Compound & Symmetry & Method & Remark & Energy of mixing from VMoGe4 and VMoSi4 in the Cmme structure [meV/atom] \\
\hline
monoclinic V$_{2}$Mo$_{2}$Si$_{7}$Ge & Cm & AM05 & doubtful: it includes the strain energy of another functional's geometry & 7.776 \\